Calculated properties

At the r2SCAN molecular dynamics level, the recoil ejection of WCl from the surface of initially clean W(110) with 1.2 Cl atoms added per nm² (WCl kicked as a unit along the outward surface normal, shared ligands included, bound by 10 W-W and 2 Cl-W bonds, W 1.91 Å below the topmost atom, 0.85 nm² supercell, T = 0 K, one 11.95 eV recoil trajectory) shows a vertical displacement of WCl at 175.95 fs of 3.50 angstrom, a vertical displacement of WCl at 242.75 fs of 4.00 angstrom and a vertical displacement of WCl at 349.92 fs of 4.50 angstrom.